Calculations on the (010) surface of La2PdNiCu [P21/m] (14.5 Å film) with HSE06 yield a theoretical bandgap of 0.00 eV.
Calculations on monoclinic Sr2Ag2ZrSe3S2 [C2/m] with r²SCAN yield a cell volume per atom of 24.4 Å³ per atom.
With r²SCAN+D3(BJ)-ATM, we obtain for a selenium-for-sulfur substitution in rhombohedral HgIn4P4S [R3m] (1 out of 4) a substitutional energy of 0.15 eV.
With r²SCAN, we obtain for a gold-for-indium substitution in cubic MgAgCuIn [F-43m] (1 out of 8) a density of states N(E) averaged over approximately EF ± 0.4 eV of 0.215 states/eV per atom.
With HSE06, we obtain for the neutral oxygen self-interstitial in monoclinic Rb4IrO4 [C2/m] (supercell size: 36 atoms) a theoretical energy of the lowest unoccupied state relative to the highest occupied state of 1.566 eV, a total magnetization of the cell of 12 μ_B and a largest local spin magnetic moment μ_spin of 1.434 μ_B.
Calculations on a tin-for-rhodium substitution in rhombohedral KRhTe2 [R3m] (1 out of 7) with PBEsol (remark: doubtful: the moment doesn't fit the electron count, so bands are partly filled on this k-mesh) yield a total magnetization of the cell of 0.551 μ_B and a largest local spin magnetic moment μ_spin of 0.046 μ_B.
With optPBE-vdW, we obtain for a tantalum-for-strontium substitution in monoclinic Sr2Pd3 [C2/c] (1 out of 12) a density of states N(E) averaged over approximately EF ± 0.4 eV of 0.432 states/eV per atom.
With r²SCAN, we obtain for a (110)-oriented surface of cubic TiAuCuIn [F-43m] (d_slab = 9.0 Å) a vacuum work function of 4.64 eV.
With rev-vdW-DF2, we obtain for Ca2AgAuAs2 [P-6m2] a theoretical bandgap of 0.00 eV.
With PBEsol+D3(BJ), we obtain for a neutral mercury-site vacancy (site 1 of 3) in trigonal CdHgSTe [P3m1] (supercell size: 36 atoms) a theoretical energy of the lowest unoccupied state relative to the highest occupied state of 0.000 eV.
With r²SCAN, we obtain for rhombohedral Cs2InBiI6 [R-3] a cell volume per atom of 49.4 Å³ per atom.
Calculations on a zinc-for-aluminum substitution in cubic Y3AlN [Pm-3m] (1 out of 7) with r²SCAN yield a substitutional energy of 0.49 eV.
Calculations on a neutral cobalt-site vacancy (14-fold site) in orthorhombic MnCo3Ga2 [Cmmm] (supercell size: 24 atoms) with HSE06 (remark: doubtful: the cells may be in different spin or electronic states, so their differences needn't come from the stated change) yield a density of states N(E) averaged over approximately EF ± 0.4 eV of 0.248 states/eV per atom, an electron spin polarization in an energy window around EF of 5.53 % and a total magnetization of the cell of 29.71 μ_B.
Calculations on a (110)-oriented surface of tetragonal CrCo5Ga4 [P4/mmm] (d_slab = 6.0 Å) with PBEsol yield a vacuum work function of 4.87 eV.
Calculations on the (001) surface of rock-salt YS [Fm-3m] (16.4 Å film) with LDA yield a density of states N(E) averaged over approximately EF ± 0.2 eV of 0.396 states/eV per atom.
Calculations on a gold-for-platinum substitution (next to 12 Pt) in rhombohedral Ru2Pt3 [R-3m] (1 out of 21) with r²SCAN yield a unit cell dimension a of 2.728 angstrom, a cell length c of 34.11 angstrom, a mean distance between the dopant and its 12 nearest neighbours of 2.809 angstrom and a ΔV_atom/V_atom of 0.417 %.
Calculations on the (10-10) surface of ScOsGe [P-62m] (12.0 Å film) with r²SCAN+SOC (remark: doubtful: it includes the strain energy of another functional's geometry) yield a surface energy γ of 2.24 J/m^2.
With MVS, we obtain for trigonal MgYAlGe2 [P3m1] a density of states N(E) averaged over approximately EF ± 0.2 eV of 0.088 states/eV per atom.
With PBEsol, we obtain for monoclinic Pb6SSe3Te2 [C2/m] an E_f of -0.47 eV/atom.
With rev-vdW-DF2, we obtain for orthorhombic Mg2Cd5HgS8 [Fmm2] (remark: doubtful: it includes the strain energy of another functional's geometry) an E_f of -0.85 eV/atom.
With HSE06, we obtain for a (010)-oriented surface of monoclinic Li3SbNi2O6 [C2/m] (d_slab = 4.5 Å) an ionisation energy of 6.02 eV.
Calculations on cubic SnHg3S4 [P-43m] with LDA yield a cell volume per atom of 26.4 Å³ per atom.
Calculations on the (110) surface of Ga2SiSe [I-42d] (4.0 Å film) with HSE06+BSE yield a lowest direct exciton binding energy of 0.694 eV and an optical gap (lowest bright exciton) of 1.378 eV.
With LAK, we obtain for orthorhombic SrS2O [Aea2] (remark: doubtful) a hole conductivity effective mass (directional harmonic mean) of 1.095 m0.
Calculations on a (010)-oriented surface of orthorhombic MgCdHgS3 [Imm2] (d_slab = 4.1 Å) with MS-PBEl (remark: doubtful: it includes the strain energy of another functional's geometry) yield a surface energy γ of 0.25 J/m^2.
With r²SCAN, we obtain for ZrAgZn2 [P4/mmm] a density of states N(E) averaged over approximately EF ± 0.4 eV of 0.523 states/eV per atom.
Calculations on orthorhombic strontium lutetium oxide [Cmcm] with PBE0 yield a theoretical maximum gap around the Fermi energy of 5.468 eV and a theoretical energy of the lowest unoccupied state relative to the highest occupied state of 5.468 eV.
Calculations on a (100)-oriented surface of matlockite-type BaFI (d_slab = 9.2 Å) with PBEsol+D3 yield a surface energy γ of 0.53 J/m^2.
Calculations on Sr5CaHfO8 [Immm] with MACE-MPA-0 (machine-learned potential) yield a vt (polycrystal) of 3.306 km/s and an elastic Debye temperature θD of 422.2 K.
With vdW-DF-cx, we obtain for a neutral iron-site vacancy in tetragonal Ta3W2Fe [P4/mmm] (supercell size: 24 atoms) a density of states N(E) averaged over approximately EF ± 0.4 eV of 0.721 states/eV per atom, an electron spin polarization in an energy window around EF of 3.86 %, a total magnetization of the cell of 0.939 μ_B and a largest local spin magnetic moment μ_spin of 0.863 μ_B.
Calculations on FeCo4 [P-3m1] with PET-OMat-S (machine-learned potential) yield a cell volume per atom of 10.9 Å³ per atom.
Calculations on a potassium-for-hafnium substitution (15-fold site) in hexagonal Hf5Si3 [P63/mcm] (1 out of 20) with PBEsol yield a density of states N(E) averaged over approximately EF ± 0.4 eV of 0.496 states/eV per atom.